DFT results

DFT-r2SCAN predicts that Zn_Al in ordered In0.125Al0.875N [Cm] (chemically ordered alloy, 4b site, 4 N neighbors, mean bond length 1.90 Å) has a nearest-neighbour Zn–N distance, charge state 0 of 2.01 angstrom and a distance of the Zn atom from the lattice site, charge 0 of 0.05 angstrom. DFT-r2SCAN gives Zn_Si in beta-Si3N4 [P63/m] a nearest-neighbour Zn–N distance, charge state 0 of 1.89 angstrom, a distance of the Zn atom from the lattice site, charge 0 of 0.05 angstrom, a nearest-neighbour Zn–N distance, charge state -1 of 1.90 angstrom, a distance of the Zn atom from the lattice site, charge -1 of 0.07 angstrom, a nearest-neighbour Zn–N distance, charge state -2 of 1.92 angstrom and a distance of the Zn atom from the lattice site, charge -2 of 0.05 angstrom.